Formula, Space group, Case, experimental value, Theory, Remark, Result
Mg4SiGeO8, F-43m, -, -, LDA, -, ε∞ (isotropic average) 3.171; direction-averaged n(0) 1.781; extraordinary minus ordinary refractive index 0.000
LaSeO3F, P-1, -, -, PBEsol, -, ε∞ (isotropic average) 2.995; direction-averaged n(0) 1.730
cubic NaLi3HfS4, No. 215, -, -, r2SCAN, -, ε∞ (isotropic average) 3.209; direction-averaged n(0) 1.791; extraordinary minus ordinary refractive index 0.000
tetragonal Li2RaSnSe4, No. 121, -, -, PBEsol, -, ε∞ (isotropic average) 6.014; direction-averaged n(0) 2.452; extraordinary minus ordinary refractive index -0.028
monoclinic KAgO2, No. 15, -, -, AK13, -, ε∞ (isotropic average) 3.607; direction-averaged n(0) 1.899
cubic Ba3GeO5, No. 215, -, "Ba3GeO5 (tetragonal): refractive index = 1.9 (at 589 nm, least principal value)", r2SCAN, -, ε∞ (isotropic average) 3.428; direction-averaged n(0) 1.851; extraordinary minus ordinary refractive index 0.000
orthorhombic Cs2SiAsP, No. 46, -, -, PBEsol, -, ε∞ (isotropic average) 6.111; direction-averaged n(0) 2.472
rock salt PbTe, No. 225, +1.5% [110] uniaxial strain, "unstrained PbTe (rock salt, Fm-3m): refractive index = 5.7 (300 K); unstrained PbTe (rock-salt, Fm-3m): electronic permittivity = 32.6", N12, doubtful, ε∞ (isotropic average) 27.30; direction-averaged n(0) 5.225
trigonal Ga3AlP2As2, No. 156, "ε = +2.4% along [1-100], all other strain components zero", -, r2SCAN, doubtful, ε∞ (isotropic average) 9.650; direction-averaged n(0) 3.106
Li2CdSiS2Te2, Fmm2, -, -, r2SCAN+D3(BJ), doubtful, ε∞ (isotropic average) 5.612; direction-averaged n(0) 2.369
tetragonal Zn4SSeTe2, No. 121, -, -, PBEsol, doubtful, ε∞ (isotropic average) 8.115; orientation-averaged phonon thermal conductivity at 300 K 10.47 W m-1 K-1; lattice thermal conductivity κ⊥ (normal to c) at 300 K 10.88 W m-1 K-1; κph ∥ c at 300 K 9.642 W m-1 K-1; average κL at 300 K (isotopically pure) 10.84 W m-1 K-1; direction-averaged n(0) 2.849
tetragonal PoGa2Te4, No. 87, -, -, PBEsol, doubtful, ε∞ (isotropic average) 16.09; direction-averaged n(0) 4.011